First-principles data

F-43m CdTe(110) on Fm-3m Li3Sb(110) | r2SCAN+rVV10 | W_sep 1.05 J/m^2 | smallest cross-interface atomic separation 2.78 Å | dipole potential step across the interface -0.000376 eV
AuCu3-type YSn3 (space group Pm-3m) | r2SCAN | magnetization M 0.0 μ_B/atom
I4/mcm Mo5Ge3(101) on C2/c Ta2O5(100) | r2SCAN+rVV10 | smallest cross-interface atomic separation 2.10 Å | dipole potential step across the interface -0.555 eV
interface between In and CdZnTe2(001) | r2SCAN with HSE06 band edges (remark: this method failed a lab check: a barrier's change between two contacts on one III–V crystal; this method failed a lab check: a barrier's change between two nitrides or other such compounds on Si or Ge) | electron Schottky barrier 0.528 eV | hole Schottky barrier 0.949 eV
cubic ScNi2(110) on cubic AgCl(110) | r2SCAN+rVV10 (remark: this method failed a lab check: work of separation) | W_sep 2.29 J/m^2
P42/mnm IrO2(100) on P-43m Cu3NbS4(110) | r2SCAN+rVV10 | smallest cross-interface atomic separation 1.86 Å
interface between IrO2 and Si(111) | r2SCAN with HSE06 band edges (remark: this method failed a lab check: a barrier's change between two nitrides or other such compounds on Si or Ge) | electron Schottky barrier 0.565 eV | hole Schottky barrier 0.554 eV
Cr3Mo on amorphous Al2O3 | r2SCAN (remark: a learned potential made the glass; this method failed a lab check: effective work function on HfO₂) | eWF 4.06 eV
1L-Ca(OH)2/1L-WS2 | r2SCAN+rVV10 with HSE06 band edges (remark: this method failed a lab check: barrier for holes) | Ev(WS2) - Ev(Ca(OH)2) 0.290 eV
monoclinic BiO2(100) on orthorhombic MgNb2O6(100) | r2SCAN+rVV10 | W_sep 2.06 J/m^2 | smallest cross-interface atomic separation 2.04 Å | dipole potential step across the interface 0.349 eV
cubic LaH2(111)/cubic PbTe(111) interface | r2SCAN+rVV10 with HSE06 band edges (remark: this method failed a lab check: a barrier's change between two metals on one substrate) | hole Schottky barrier 1.04 eV
a-Hf0.9Si0.1O2–4H-SiC interface | r2SCAN with hybrid band edges (remark: a learned potential made the glass) | Ev(4H-SiC) - Ev(Hf0.9Si0.1O2) 2.24 eV